Relaxed structures from a DFT study of a free-standing (10-10) film of 7 cation layers cut from α (corundum, R-3c) Ga2O3; indexed on a 5.0 × 5.0 × 13.4 Å cell, bare

They can include metastable forms, forms that only their symmetry keeps from distorting, and reference structures, such as a clean host or a free molecule. Many lattices were held, and may come from another functional. Learned potentials proposed many of the starting structures, and made any amorphous part.

A film (28 Ga and 42 O atoms), relaxed in r2SCAN+rVV10:
70
Lattice="4.9907 0 0 0 13.4373 0 0 0 24.7" pbc="T T F"
O 2.071 6.281 7.018
O 2.917 12.999 7.018
O 3.351 3.017 7.688
O 1.637 9.735 7.688
Ga 2.565 1.159 7.857
Ga 2.461 4.736 7.919
Ga 2.423 7.877 7.857
Ga 2.528 11.454 7.919
O 0.763 1.343 8.306
O 4.225 8.062 8.306
Ga 4.762 2.856 9.006
Ga 0.226 9.574 9.006
O 1.181 4.073 9.119
O 3.807 10.791 9.12
O 3.395 5.506 9.371
O 1.593 12.225 9.371
O 3.508 1.037 9.51
O 1.48 7.756 9.51
Ga 0.207 0.012 9.638
Ga 4.781 6.73 9.638
O 3.849 3.297 10.725
O 1.139 10.015 10.725
Ga 2.335 4.835 10.818
Ga 2.654 11.554 10.818
O 0.903 1.136 11
Ga 2.652 1.778 11.04
O 4.086 7.855 11
Ga 2.337 8.497 11.041
O 0.641 5.707 11.076
O 4.347 12.425 11.076
O 1.631 3.389 12.034
O 3.358 10.108 12.034
Ga 4.837 4.204 12.167
Ga 0.151 10.923 12.167
O 3.319 5.598 12.35
O 1.67 12.316 12.35
Ga 0.151 0.272 12.533
Ga 4.837 6.991 12.533
O 3.358 1.088 12.666
O 1.631 7.806 12.666
O 0.641 5.489 13.624
O 4.348 12.207 13.624
Ga 2.337 2.699 13.66
O 4.086 3.34 13.7
Ga 2.652 9.418 13.66
O 0.903 10.059 13.7
Ga 2.335 6.36 13.882
Ga 2.654 13.079 13.882
O 1.139 1.18 13.975
O 3.849 7.899 13.975
Ga 4.781 4.465 15.062
Ga 0.208 11.184 15.062
O 1.481 3.44 15.19
O 3.508 10.158 15.19
O 3.395 5.69 15.329
O 1.594 12.408 15.329
O 3.808 0.405 15.581
O 1.181 7.123 15.581
Ga 0.227 1.622 15.694
Ga 4.762 8.341 15.694
O 4.226 3.134 16.395
O 0.763 9.853 16.395
Ga 2.424 3.318 16.844
Ga 2.461 6.46 16.781
Ga 2.565 10.037 16.844
Ga 2.529 13.179 16.781
O 1.637 1.46 17.012
O 3.352 8.179 17.012
O 2.072 4.915 17.682
O 2.918 11.634 17.682
